Simulation summary

formula & space group & case & functional & remark & result \\
\hline
Sc$_{4}$CN(010) slab & C2/m & slab thickness = 6.5 Å & HSE06 & - & density of electronic states g(E) within roughly 0.2 eV on either side of the Fermi level 0.660 states/eV per atom \\
MgScRhPd & F-43m & (110) surface, 6.7 Å film & HISS & - & density of electronic states g(E) within roughly 0.2 eV on either side of the Fermi level 0.350 states/eV per atom \\
uranium copper arsenide UCuAs$_{2}$ & P4/nmm & (100) surface plane, slab thickness = 7.8 Å & LDA & - & density of electronic states g(E) within roughly 0.2 eV on either side of the Fermi level 1.966 states/eV per atom; spin polarization ratio near the Fermi energy 83.90 %; maximum local spin moment 1.761 μ_B \\
intermetallic Rh$_{2}$Pd & P$\bar{3}$m1 & - & r2SCAN+SOC & - & density of electronic states g(E) within roughly 0.2 eV on either side of the Fermi level 1.575 states/eV per atom; ⟨v$_{F}$⟩ 3.585 10⁵ m/s \\
Ti2Ta4Nb & P-1 & - & r2SCAN+D3(BJ)-ATM & - & density of electronic states g(E) within roughly 0.2 eV on either side of the Fermi level 1.313 states/eV per atom \\
Mg2Ag3In & P-3m1 & - & PBEsol & - & density of electronic states g(E) within roughly 0.2 eV on either side of the Fermi level 0.235 states/eV per atom; G$_{H}$ 28.44 GPa; Young's modulus (Voigt–Reuss–Hill average) 76.26 GPa; elastic stiffness coefficient c$_{11}$ 144.0 GPa; elastic stiffness coefficient c$_{12}$ 54.67 GPa; elastic stiffness coefficient c$_{13}$ 39.84 GPa \\
indium telluride In$_{2}$Te & C2/m & (010) surface plane, slab thickness = 10.9 Å & optB88-vdW & - & density of electronic states g(E) within roughly 0.2 eV on either side of the Fermi level 0.350 states/eV per atom \\
hafnium nitride Hf$_{6}$N$_{5}$ & C2/m & (110) surface plane, slab thickness = 13.7 Å & HSE06 & - & density of electronic states g(E) within roughly 0.2 eV on either side of the Fermi level 0.317 states/eV per atom \\
intermetallic AgIn$_{5}$ & - & (110) surface slab, ~9 Å thick, outermost In replaced by Cd & v2-sregTM & doubtful & density of electronic states g(E) within roughly 0.2 eV on either side of the Fermi level 0.405 states/eV per atom \\
intermetallic ScTaGa & P4/nmm & - & r2SCAN & - & density of electronic states g(E) within roughly 0.2 eV on either side of the Fermi level 0.400 states/eV per atom \\
intermetallic InSnBi(11$\bar{2}$0) slab & P3m1 & slab thickness = 6.8 Å & HSE06 & doubtful & density of electronic states g(E) within roughly 0.2 eV on either side of the Fermi level 0.258 states/eV per atom \\
iridium tin selenide IrSnSe$_{4}$ & C2/m & two-dimensional crystal, 2-layer & r2SCAN+D3(BJ)-ATM & - & density of electronic states g(E) within roughly 0.2 eV on either side of the Fermi level 0.619 states/eV per atom \\
intermetallic Ag$_{2}$Cu$_{3}$(100) slab & P4/mmm & slab thickness = 9.8 Å & r2SCAN & - & density of electronic states g(E) within roughly 0.2 eV on either side of the Fermi level 0.310 states/eV per atom \\
magnesium lanthanum germanide Mg$_{6}$La$_{2}$Ge$_{3}$ & - & (10$\bar{1}$0) surface slab, film thickness ~7 Å, plane indexed on the ordered lattice, Sn replacing the outermost Ge atoms & v2-sregTM & - & density of electronic states g(E) within roughly 0.2 eV on either side of the Fermi level 0.535 states/eV per atom \\
intermetallic YGa$_{4}$ & Imma & - & r2SCAN & doubtful & density of electronic states g(E) within roughly 0.2 eV on either side of the Fermi level 0.299 states/eV per atom \\
nickel silicide Ni$_{2}$Si & Pmmn & - & r2SCAN+rVV10 & - & density of electronic states g(E) within roughly 0.2 eV on either side of the Fermi level 0.378 states/eV per atom \\
intermetallic ZrAu$_{2}$Ga(110) slab & Fm$\bar{3}$m & slab thickness = 4.6 Å & r2SCAN & - & density of electronic states g(E) within roughly 0.2 eV on either side of the Fermi level 0.748 states/eV per atom \\
intermetallic Co$_{2}$AgAl & P$\bar{6}$m2 & - & PBEsol & - & density of electronic states g(E) within roughly 0.2 eV on either side of the Fermi level 1.192 states/eV per atom; ⟨v$_{F}$⟩ 2.188 10⁵ m/s; spin polarization ratio near the Fermi energy -51.35 %; G$_{H}$ 61.40 GPa; Young's modulus (Voigt–Reuss–Hill average) 160.7 GPa; elastic stiffness coefficient c$_{11}$ 236.4 GPa \\
intermetallic FePtNi & - & (100) surface slab, film thickness ~8 Å, plane indexed on the ordered lattice, Pd replacing the outermost Fe atoms & optB86b-vdW & - & density of electronic states g(E) within roughly 0.2 eV on either side of the Fermi level 1.052 states/eV per atom; spin polarization ratio near the Fermi energy -38.03 %; maximum local spin moment 2.926 μ_B \\
B1 ScSe(110) slab & - & slab thickness = 9.5 Å & PBEsol & - & density of electronic states g(E) within roughly 0.2 eV on either side of the Fermi level 0.737 states/eV per atom \\
intermetallic Mg$_{4}$HfAg$_{5}$(101) slab & P4/mmm & slab thickness = 12.5 Å & HSE06 & - & density of electronic states g(E) within roughly 0.2 eV on either side of the Fermi level 0.405 states/eV per atom \\
chromium gallium carbide Cr$_{2}$GaC & R$\bar{3}$m & (11$\bar{2}$0) surface plane, slab thickness = 7.1 Å & PBEsol & - & density of electronic states g(E) within roughly 0.2 eV on either side of the Fermi level 0.932 states/eV per atom; spin polarization ratio near the Fermi energy 29.55 % \\
intermetallic Zr$_{6}$Fe$_{7}$(10$\bar{1}$1) slab & R$\bar{3}$m & slab thickness = 4.2 Å & PBEsol & - & density of electronic states g(E) within roughly 0.2 eV on either side of the Fermi level 1.368 states/eV per atom; spin polarization ratio near the Fermi energy -16.01 %; maximum local spin moment 2.292 μ_B \\
intermetallic VIr$_{3}$In$_{2}$(110) slab & P4/mmm & slab thickness = 4.1 Å & LDA & - & density of electronic states g(E) within roughly 0.2 eV on either side of the Fermi level 0.770 states/eV per atom \\